Relaxed structures from a DFT study of the reaction WO2Cl2* → WOCl2* + O* on Si-terminated tetragonal WSi2(112) precovered with 4.0 N(CH3)2 per nm²

They can include metastable forms and reference structures, such as a clean host or a free molecule. Learned potentials proposed many of the starting structures, and made any amorphous part.

A slab (C10H30N5Si60W24), relaxed in rev-vdW-DF2 with the first 48 atoms held:
129
Lattice="12.8777 0 0 -3.2607 9.6582 0 0 0 25" pbc="T T F"
Si 3.079 3.092 6
Si 9.518 3.092 6
Si -0.154 6.311 6
Si 6.285 6.311 6
Si 3.051 9.531 6
Si 9.49 9.531 6
Si 5.51 2.3 6.67
Si 11.949 2.3 6.67
Si 2.276 5.519 6.67
Si 8.715 5.519 6.67
Si -0.957 8.739 6.67
Si 5.482 8.739 6.67
W 1.479 1.485 7.322
W 7.918 1.485 7.322
W 4.685 4.705 7.322
W 11.124 4.705 7.322
W 1.451 7.924 7.322
W 7.89 7.924 7.322
Si 3.887 0.671 7.973
Si 10.326 0.671 7.973
Si 0.654 3.89 7.973
Si 7.093 3.89 7.973
Si 3.86 7.109 7.973
Si 10.299 7.109 7.973
Si 3.085 3.098 8.643
Si 9.524 3.098 8.643
Si -0.148 6.317 8.643
Si 6.29 6.317 8.643
Si 3.057 9.537 8.643
Si 9.496 9.537 8.643
W 5.493 2.283 9.294
W 11.932 2.283 9.294
W 2.26 5.503 9.294
W 8.699 5.503 9.294
W -0.973 8.722 9.294
W 5.465 8.722 9.294
Si 1.462 1.468 9.946
Si 7.901 1.468 9.946
Si 4.668 4.688 9.946
Si 11.107 4.688 9.946
Si 1.435 7.907 9.946
Si 7.874 7.907 9.946
Si 3.893 0.676 10.616
Si 10.332 0.676 10.616
Si 0.66 3.896 10.616
Si 7.099 3.896 10.616
Si 3.866 7.115 10.616
Si 10.304 7.115 10.616
W 9.503 3.101 11.247
W 3.089 3.087 11.293
W -0.162 6.316 11.262
W 6.292 6.303 11.254
W 3.046 9.538 11.274
W 9.494 9.526 11.27
Si 11.956 2.299 11.874
Si 2.283 5.525 11.88
Si 8.698 5.503 11.881
Si -0.966 8.716 11.853
Si 5.481 8.751 11.873
Si 5.501 2.297 11.977
Si 4.689 4.703 12.74
Si 1.454 1.49 12.757
Si 7.877 1.475 12.784
Si 11.092 4.681 12.751
Si 1.433 7.903 12.769
Si 7.86 7.913 12.753
W 10.36 0.701 13.143
W 0.662 3.909 13.144
W 3.878 7.143 13.14
W 3.908 0.655 13.166
W 7.125 3.932 13.248
W 10.317 7.13 13.185
Si 9.499 3.058 13.804
Si -0.2 6.277 13.847
Si 6.224 6.342 13.825
Si 3.025 3.21 13.876
Si 3.066 9.52 13.885
Si 9.416 9.553 13.879
Si -1.082 8.941 14.309
Si 8.706 5.638 14.373
Si 11.879 2.523 14.517
Si 2.153 5.774 14.527
Si 5.529 8.856 14.492
Si 4.826 2.036 15.023
N 6.283 3.17 15.361
H 7.746 1.632 15.71
H 4.991 4.844 15.701
H 2.188 2.069 16.128
C 7.372 2.551 16.177
N 11.738 2.627 16.247
C 5.788 4.29 16.214
H 1.17 7.81 16.163
N 5.643 8.699 16.24
H 7.752 8.851 16.221
H 8.192 3.28 16.26
H 0.396 4.049 16.349
N 2.074 5.903 16.281
H 10.076 1.346 16.44
H 6.627 4.974 16.422
H 3.606 8.265 16.519
N 4.205 1.625 16.618
H 2.449 0.433 16.788
H 3.061 4.112 16.766
H 7.129 7.288 16.818
C 6.947 8.384 16.808
C 2.78 1.496 16.858
C 1.313 6.984 16.879
C -0.336 3.561 17.006
C 4.572 8.098 17.011
C 10.722 1.985 17.055
H 4.709 7.002 17.116
H 7.019 2.332 17.197
H 5.402 3.898 17.17
H 0.308 6.649 17.218
H 5.953 0.6 17.262
C 2.64 4.997 17.256
H -0.971 4.349 17.462
C 4.965 0.9 17.63
H 10.091 2.744 17.561
H 11.183 1.362 17.845
H 0.199 3.048 17.828
H 3.446 5.481 17.844
H 1.845 7.387 17.761
H 7.012 8.747 17.849
H 2.528 1.861 17.871
H 1.17 9.634 17.914
H 1.875 4.656 17.98
H 4.539 8.532 18.029
H 5.099 1.5 18.552
